compound  system  theory  remark  Bader charge of Au [e]  Bader volume of Au [Å³]  magnetic moment of Au [μB]  distance from Au to its nearest atom [Å]
Au substituted at the Ru position in non-crystalline Ru₅₀Zr₅₀  mean across local environments, one per site  r2SCAN meta-GGA  a learned potential made the glass  -1.51  23.8  0  2.76